At the LDA level, TaIrRhIn (I-4m2) (on the lattice of ZrIrRhIn) shows a DOS within ~0.2 eV of E$_F$ of 0.853 states/eV per atom and a Fermi velocity averaged over the Fermi surface of 2.437 10⁵ m/s.
According to r²SCAN, NbNi$_4$Ga (C2/m) (-2% (010) biaxial strain) has a DOS within ~0.2 eV of E$_F$ of 0.562 states/eV per atom, a strain energy of 5.549 meV per atom and a mean in-plane stress (negative in compression) of -3.915 GPa.